1. (112)-oriented tetragonal AcCoSi₃ surface (space group #107), ISPIN = 1: DFT-r2SCAN surface energy 1.13 J/m2
2. Y2Pb3O2 (space group I4/mmm): DFT-r2SCAN shear modulus 35 GPa, Young's modulus 89 GPa
3. orthorhombic Ca₈As₂S₅ (space group #36): r2SCANh volume 25.0 Å³/atom
4. rhombohedral Zn₂SnO₄ (space group #148): DFT-HSE06 formation energy -1.48 eV/atom
5. monoclinic AcNiC₂ (space group #9): DFT-r2SCAN formation energy -0.20 eV/atom
6. monoclinic Ba₂B₂O₅ (space group #14): DFT-r2SCAN volume 15.9 Å³/atom
7. (112)-oriented tetragonal BaMg₂Si₂ surface (space group #139): DFT-r2SCAN surface energy 0.83 J/m2
8. orthorhombic SrSc₂Te₄ (space group #62): DFT-HSE06 calculated band gap 1.08 eV